FeNi2Te4 (space group C2/m, #12), at a pressure of 10 GPa | DFT-HSE06 | calculated energy gap 0.00 eV
Mg2CdZn3O6 (space group P3m1, #156), (10-10) biaxial strain, ε = -0.8% | DD-r2SCANH | calculated energy gap 4.06 eV